Al2 Y3 Zn1 in P4/mmm, #123; HSE06; N(E) within ~0.4 eV of EF 0.398 states/eV per atom
Al1 Zn1 Zr2 in Amm2, #38, (010) slab, 8.4 Å film; HSE06; work function φ 3.29 eV